First-principles data

With LAK on r2SCAN geometries, we obtain for a Zn atom (with a share of the trapped electrons; neighbours O at 2.00, 2.05 and 2.08 Å; nearest metal Ga at 2.42 Å; 2.46 Å from the defect) at interstitial H (charge -1; as a hydroxyl; nearest metals Zn at 2.5 Å, In at 2.6 Å, In at 2.7 Å, In at 2.7 Å and In at 2.7 Å) in InGaZnO$_4$ (amorphous, quench rate = 3 K/ps) (remark: such values missed their lab check; a learned potential made the glass; metals trap two of the electrons, and in HSE06 such forms are almost never as stable as charge +1; includes a lasting rearrangement of the glass) a ⁶⁷Zn C_Q of 20.5 MHz and a η$_Q$ of 0.60.

Calculations on a Zn atom (bonded to 4 O; 2.85 Å from the defect) at interstitial H (charge +1; as a hydroxyl; nearest metals Zn at 2.3 Å, Zn at 2.3 Å, Zn at 2.6 Å, Zn at 2.9 Å and In at 3.0 Å) in amorphous In-Zn oxide (In:Zn = 1:1) with LAK on r2SCAN geometries (remark: such values missed their lab check; a learned potential made the glass; the sign means little, as η is near 1) yield a ⁶⁷Zn C_Q of 21.5 MHz.